DFT results

Zn3HgSSe3 (space group Cm, no. 8) by DFT (PBEsol) => theoretical E_gap 0.54 eV
NbK2Cl2Br4(001) (space group C2/m, no. 12), film thickness 11.8 Å by r2SCAN meta-GGA => average nearest-neighbor distance 2.671 angstrom, film thickness (nucleus to nucleus) 9.087 angstrom, minimum nearest-neighbour distance 2.389 angstrom
MnFePd2PtNi3 (space group Pmmm) by DFT (PBEsol) => lattice constant a 3.644 angstrom, b lattice parameter 3.699 angstrom, c-axis length 7.444 angstrom, crystal density 11.50 g/cc, average nearest-neighbor distance 2.548 angstrom, average distance from Pt to its 12 nearest neighbors 2.658 angstrom
Cd4OF6 (space group P4_2/nmc, no. 137), neutral Cd vacancy (VCd), 44 atoms/cell by DFT (PBEsol) => theoretical max. energy gap near EF 2.127 eV, theoretical electronic gap between occupied and empty levels 0.000 eV
YSeF (space group P-6m2) by HSE06 hybrid DFT => theoretical max. energy gap near EF 2.370 eV, theoretical electronic gap between occupied and empty levels 2.370 eV
In7Mg2(0001) (space group P-31m, no. 162), film thickness 7.3 Å by HSE06 hybrid DFT (remark: doubtful: the k-mesh, or the interpolation on it, may be too coarse) => workfunction 4.22 eV
BiSc2SbTe6 (space group Cm, no. 8), nanosheet, layer number N = 1 by HSE06+D3 => theoretical lowest direct bandgap 1.645 eV
Ti4MoCu3 (space group P4/mmm), neutral Cu vacancy (next to 6 Cu and 8 Ti), 32-atom cell, from the pure elements by DFT (PBEsol) => E_f 1.42 eV
AuYO2 (space group R-3m, no. 166) by HSE06 hybrid DFT => electron effective mass 0.39 m_0
Zr6AlGaP (space group P-6) by PET-OMat-S (machine-learned potential) => B0 112 GPa
Zn2Cu2Ca3P4 (space group P-3m1, no. 164), neutral Ca vacancy (VCa) (next to 6 Cu and 6 P), 33 atoms/cell by r2SCAN meta-GGA => mean radial displacement of the defect's first coordination shell (positive outward) -0.005 angstrom, maximum change in position of a host atom 0.052 angstrom
B20 AlPt, Co replacing Pt (CoPt), 1/32 substitution by N12 (remark: doubtful) => average DOS within approximately ±0.4 eV of the Fermi level 0.244 states/eV per atom
ZnAuRh2Ba4(11-20) (space group P-6m2, no. 187), film thickness 6.8 Å by HSE06 hybrid DFT (remark: doubtful: it includes the strain energy of another functional's geometry) => surface energy 0.49 J m-2
AlTi2C MAX phase, Mn replacing Al (MnAl), 25% Mn substitution by r2SCAN meta-GGA => lattice constant a 3.043 angstrom, c-axis length 13.77 angstrom, average of the 12 shortest interatomic distances from the doping site 2.956 angstrom, relative change in volume per atom -0.408 %
K3H2F(100) (space group Immm, no. 71), film thickness 3.9 Å by HISS => electron affinity (EA) 0.53 eV
SnPt2Sb3 (space group Pm, no. 6), neutral Sb vacancy (VSb) (site 3 of 3), 24 atoms/cell by DFT-LDA => average DOS within approximately ±0.4 eV of the Fermi level 0.401 states/eV per atom
ZnK2Cs2Sb2 (space group R-3m, no. 166) by HSE06 hybrid DFT => orientationally averaged effective hole mass (harmonic average) 1.354 m_0
Ta2Mn3Ge (space group R-3m), Ti substituting for Ta, 1 in 8 by r2SCAN meta-GGA (remark: doubtful) => average DOS within approximately ±0.4 eV of the Fermi level 0.703 states/eV per atom, spin polarization ratio near the Fermi energy 0.45 %, total spin moment per cell 19.57 μ_B, maximum local spin moment 2.215 μ_B
PtCo2Fe3(10-10) (space group P-3m1, no. 164), film thickness 10.5 Å by DFT (PBEsol) (remark: doubtful: the result may have an error that comes from the set-up or the analysis) => maximum local spin moment 2.877 μ_B
CuCo2Sc4(0001) (space group R-3m, no. 166), film thickness 7.0 Å by r2SCAN+rVV10 => surface energy 1.28 J m-2
LaCu2Zn4 (space group I4/mmm), Ca substituting for La, 1 in 4 by optB88-vdW => average DOS within approximately ±0.4 eV of the Fermi level 0.303 states/eV per atom
Sn3AlZr5 (space group P6_3/mcm, no. 193), Pb replacing Al (PbAl), 1/4 substitution by r2SCAN+SOC => ΔE_sub 0.65 eV
La2Sn2O7 (space group Fd-3m), As substituting for O (next to 4 La), 1 in 28 by r2SCAN meta-GGA => total spin moment per cell 1 μ_B, maximum local spin moment 0.447 μ_B
ScInTe2 (space group R-3m), (11-20) surface, 10.4 Å film by r2SCAN meta-GGA => surface energy 0.48 J m-2
MgY2Ga2 (space group P4/mbm), neutral Y-on-Ga antisite, 30-atom cell, from the pure elements by SG4 (remark: doubtful: it includes the strain energy of another functional's geometry) => E_f 2.26 eV
YLaMg (space group I4mm, no. 107), Ca replacing Mg (CaMg), 1/9 substitution by HSE06 hybrid DFT => average DOS within approximately ±0.4 eV of the Fermi level 0.962 states/eV per atom
Cd3BeSe4 (space group P-43m, no. 215), Tl replacing Cd (TlCd), 1/12 substitution by r2SCAN+rVV10 => ΔE_sub 1.57 eV
Zn4Cd4S7Te (space group Pm, no. 6), neutral Zn vacancy (VZn) (site 2 of 4), pure-element reservoirs, 32-atom supercell by r2SCAN+D3(BJ) => E_f 3.36 eV
AuBe12 (space group I4/mmm, no. 139), Cu replacing Au (CuAu), 1/4 substitution by r2SCAN meta-GGA => average DOS within approximately ±0.4 eV of the Fermi level 0.232 states/eV per atom
Au4MgSr2Si3 (space group P-4m2, no. 115), neutral Au self-interstitial (Au_i), 40 atoms/cell by MS-B86bl => average DOS within approximately ±0.4 eV of the Fermi level 0.358 states/eV per atom
rock-salt MgSe (space group Fm-3m, no. 225), Ni replacing Mg (NiMg), 1/27 substitution by HSE06 hybrid DFT => theoretical max. energy gap near EF 2.452 eV, theoretical electronic gap between occupied and empty levels 2.452 eV, total spin moment per cell 2 μ_B, maximum local spin moment 1.573 μ_B [lab value: undoped MgSe (zincblende, F-43m): band gap = 4.0 eV]
AlCo2W(110) (space group P4/mmm, no. 123), film thickness 5.7 Å by SOGGA => average DOS within approximately ±0.2 eV of the Fermi level 0.921 states/eV per atom